Calculated properties

When ZnO (space group Pbca, no. 61) is calculated with r²SCAN, the mean electron effective mass is 0.22 m_e. When ZnO (wurtzite, P63mc) is measured, the electron mass is 0.28 m_e (isotropic).